DFT results

- ordered Si<sub>0.125</sub>Ge<sub>0.875</sub> in Amm2, No. 38, neutral Si<sub>Ge</sub> (site 2 of 5), 32-atom cell, Si-rich: LDA (remark: doubtful: it includes the strain energy of another functional's geometry) formation energy 0.13 eV